crystal  symmetry  system  theory  result
C2GaPbSc4  P-6m2  -  r2SCAN  elastic stiffness constant C33 203.6 GPa; elastic stiffness constant C44 54.69 GPa; ν_VRH 0.215; longitudinal sound velocity vl (polycrystalline) 5.764 km/s; polycrystalline shear wave velocity 3.474 km/s; elastic Debye temperature θD 436.4 K
ordered NbMo0.5W0.5PtAl5  Fmm2  -  WC  N(E) within ~0.4 eV of EF 0.451 states/eV per atom
C23H25NO4  P-1  -  HISS  calculated minimum direct band gap 2.844 eV
Pb3S4SrTe4Zr2  Amm2  -  PBEsol  E_form -1.0 eV atom⁻¹
AlIr2Sc2  Immm  -  PET-OMat-S (machine-learned potential)  K0 139 GPa
AuCl3 (auric chloride)  P2_1/c  at p = 1.5 GPa  evGW0@r2SCAN  calculated minimum direct band gap 3.393 eV
AlBa4Zn3  Pmm2  sheared by +1.5% between the [100] and [001] axes  PET-OMAD-S (machine-learned potential)  E_strain 0.087 meV atom⁻¹; shear stress σs 0.084 GPa
Cr4HfZn3  P4/mmm  keeping the HfCr4Al3 lattice  PET-OMat-S (machine-learned potential)  G_VRH 57.45 GPa; VRH Young's modulus 147.4 GPa; elastic stiffness constant C11 159.4 GPa; elastic stiffness constant C12 98.58 GPa; elastic stiffness constant C13 87.04 GPa; elastic stiffness constant C33 154.9 GPa
Ca2HP  P4/nmm  -  HSE06  calculated minimum direct band gap 2.319 eV; G_VRH 38.20 GPa; VRH Young's modulus 92.84 GPa; elastic stiffness constant C11 91.33 GPa; elastic stiffness constant C12 39.12 GPa; elastic stiffness constant C13 19.28 GPa
rocksalt molybdenum mononitride  -  -  r2SCAN  N(E) within ~0.4 eV of EF 0.838 states/eV per atom
ordered In0.75Ga0.25P0.25As0.75  Cm  -1% (001) biaxial strain  SevenNet-0 (machine-learned potential)  atomic volume 27 Å3/atom
CoGaNb  P-62m  keeping the NbCoSn lattice  OFR2  N(E) within ~0.2 eV of EF 0.851 states/eV per atom
CuFeIr6  P4/mmm  under uniaxial strain of -2.4% in the [110] direction  PBEsol  atomic volume 13 Å3/atom
ordered Ba0.5Sr0.5TiO3  P4/mmm  +0.8% (001) biaxial strain  r2SCAN  E_strain 1.597 meV atom⁻¹; mean biaxial stress (tension positive) 2.849 GPa
Ag4Nb  R-3m  -  HSE06  N(E) within ~0.2 eV of EF 0.393 states/eV per atom
CuHfIn  P-62m  +1% (0001) biaxial strain  PET-OMat-S (machine-learned potential)  E_strain 1.911 meV atom⁻¹; mean biaxial stress (tension positive) 1.455 GPa